DFT results

Crystal & Symmetry & System & Method & Result & experiment \\
\hline
Cu$_4$Si$_3$ & No. 164 & - & DFT-r2SCAN & density 5.65 g cm⁻³; energy relative to the most stable decomposition products 61 meV/atom; cohesive energy of the solid 4.22 eV/atom; density of states at the Fermi level 0.18 per eV per atom & - \\
CoLaSi & No. 129 & - & DFT-r2SCAN & density 6.18 g cm⁻³; energy relative to the most stable decomposition products -69 meV/atom; cohesive energy of the solid 5.08 eV/atom; density of states at the Fermi level 0.30 per eV per atom & - \\
NbBi$_2$O$_5$ & No. 71 & - & r2SCAN+rVV10 & density 8.79 g cm⁻³; energy relative to the most stable decomposition products 215 meV/atom; cohesive energy of the solid 5.10 eV/atom; density of states at the Fermi level 0.11 per eV per atom & - \\
Ni$_2$FeY$_2$ & No. 64 & - & DFT-r2SCAN & density 6.41 g cm⁻³; energy relative to the most stable decomposition products 28 meV/atom; cohesive energy of the solid 4.71 eV/atom; density of states at the Fermi level 0.48 per eV per atom & - \\
Ni$_9$S$_8$ & No. 225 & - & DFT-r2SCAN & density 5.20 g cm⁻³; energy relative to the most stable decomposition products 26 meV/atom; cohesive energy of the solid 4.30 eV/atom; density of states at the Fermi level 0.74 per eV per atom & Ni9S8 (godlevskite, C222): density = 5.273 g/cm³ (calculated from X-ray cell) \\
CrP$_2$N$_5$ & No. 2 & - & r2SCAN+rVV10 & density 2.98 g cm⁻³; energy relative to the most stable decomposition products 97 meV/atom; cohesive energy of the solid 4.80 eV/atom & - \\
Ca122 & No. 139 & - & DFT-r2SCAN & density 5.39 g cm⁻³; energy relative to the most stable decomposition products 7 meV/atom; cohesive energy of the solid 4.01 eV/atom; density of states at the Fermi level 0.11 per eV per atom & - \\
IrSnNa$_2$O$_6$ & No. 14 & - & DFT-r2SCAN & density 6.64 g cm⁻³; energy relative to the most stable decomposition products 55 meV/atom; cohesive energy of the solid 4.36 eV/atom & - \\
CoSiTe$_4$ & No. 12 & - & r2SCAN+rVV10 & density 5.52 g cm⁻³; energy relative to the most stable decomposition products 120 meV/atom; cohesive energy of the solid 3.35 eV/atom & - \\
GaZnCuS$_3$ & No. 24 & - & DFT-r2SCAN & density 4.32 g cm⁻³; energy relative to the most stable decomposition products 3 meV/atom; cohesive energy of the solid 3.64 eV/atom & - \\
Ir$_3$O$_5$ & No. 6 & - & DFT-r2SCAN & density 12.45 g cm⁻³; energy relative to the most stable decomposition products 55 meV/atom; cohesive energy of the solid 5.28 eV/atom; density of states at the Fermi level 0.53 per eV per atom & - \\
Al$_2$B$_5$ & No. 65 & - & DFT-r2SCAN & density 2.90 g cm⁻³; energy relative to the most stable decomposition products 35 meV/atom; cohesive energy of the solid 5.48 eV/atom; density of states at the Fermi level 0.14 per eV per atom & - \\
InSnBSe5 & P3 & - & r2SCAN+rVV10 & density 5.57 g cm⁻³; energy relative to the most stable decomposition products 40 meV/atom; cohesive energy of the solid 3.64 eV/atom; density of states at the Fermi level 0.07 per eV per atom & - \\
Hg$_3$B$_2$H$_8$Te$_2$ & No. 24 & NSP calculation & r2SCAN+rVV10 & density 6.28 g cm⁻³; cohesive energy of the solid 2.54 eV/atom & - \\
rock-salt rubidium fluoride & No. 225 & - & DFT-r2SCAN & density 3.88 g cm⁻³; energy relative to the most stable decomposition products -527 meV/atom; cohesive energy of the solid 3.68 eV/atom & density = 3.8665 g/cm³ (NaCl structure), cohesive energy = 169.8 kcal/mol \\
WSc$_2$O$_5$ & No. 58 & - & DFT-r2SCAN & density 5.78 g cm⁻³; energy relative to the most stable decomposition products 99 meV/atom; cohesive energy of the solid 6.89 eV/atom & - \\